La₆N₅F [C2/c, #15] / DFT-r2SCAN / ρ_calc 6.92 g/cc / formation energy with respect to competing phases -31 meV atom⁻¹ / E_coh 5.87 eV per atom / N(EF) 0.26 per eV per atom